First-principles data

Calculations on an O atom (bonded to 2 In and 2 Zn; 3.92 Å from the defect) at interstitial H (charge -1; as a hydroxyl; nearest metals Zn at 2.5 Å, In at 2.9 Å, Ga at 3.3 Å, Ga at 3.4 Å and Zn at 3.6 Å) in low-density amorphous InGaZnO₄ (4.75 g/cm³) with r2SCAN (remark: such values missed their lab check; a learned potential made the glass; it may ionize in a larger cell; metals trap two of the electrons, and in HSE06 such forms are almost never as stable as charge +1) yield a quadrupole coupling C_Q of ¹⁷O of -2.63 MHz and a field-gradient asymmetry η of 0.81.